Computed values

CaRuSb (space group P4/nmm)
functional: r2SCAN
cell volume per atom: 23 A^3/atom

AlAuPt2 (space group Pmma)
functional: r2SCAN
cell volume per atom: 15 A^3/atom

Li18Cd11Sn9SbHS39 (space group P1)
functional: r2SCAN
cell volume per atom: 23 A^3/atom

Cu9Al (space group Pmma)
functional: r2SCAN
cell volume per atom: 12 A^3/atom

As3S4W2 (space group P312)
functional: vdW-DF-cx
cell volume per atom: 22 A^3/atom

B12Nb11W (space group Imm2)
functional: r2SCAN
cell volume per atom: 11 A^3/atom

RuV(BO3)2 (space group R-3)
functional: r2SCAN
cell volume per atom: 9 A^3/atom

GeN3Sr3 (space group R-3)
functional: r2SCAN
cell volume per atom: 19 A^3/atom

AgCdLiS4Si (space group I-4)
functional: r2SCAN+rVV10
cell volume per atom: 21 A^3/atom

CaNdSc4O8 (space group P21/c)
functional: r2SCAN
cell volume per atom: 12 A^3/atom

As2Cu4K (space group R-3m)
functional: r2SCAN
cell volume per atom: 18 A^3/atom

BaBiZr (space group I4/mmm)
functional: r2SCAN+rVV10
cell volume per atom: 34 A^3/atom

B3Ba5BrO9 (space group P21)
functional: r2SCAN+rVV10
cell volume per atom: 17 A^3/atom

Al4CuNa3O8 (space group P1)
functional: r2SCAN
cell volume per atom: 12 A^3/atom

HfO9PtSr3Ti (space group P21/c)
functional: r2SCAN
cell volume per atom: 13 A^3/atom

Co3FeGe2Ti2 (space group Pn-3m)
functional: r2SCAN
cell volume per atom: 12 A^3/atom

AsGaMgSe (space group Pmn21)
functional: PBEsol
cell volume per atom: 24 A^3/atom

BN2SbSr3 (space group P212121)
functional: r2SCAN+rVV10
cell volume per atom: 24 A^3/atom

Hg5Li10PbSn4Te20 (space group I-4)
functional: r2SCAN+rVV10
cell volume per atom: 32 A^3/atom

Zr25Pd27Sn26 (space group R3)
functional: r2SCAN
cell volume per atom: 21 A^3/atom

AlMn2O8Sc3 (space group P4332)
functional: r2SCAN+U
cell volume per atom: 12 A^3/atom

VBO4 (space group P21)
functional: r2SCAN
cell volume per atom: 14 A^3/atom

F7O4Sb3 (space group P21/m)
functional: r2SCAN+rVV10
cell volume per atom: 13 A^3/atom

Mo2O11V2 (space group Pmmn)
functional: r2SCAN+rVV10
cell volume per atom: 12 A^3/atom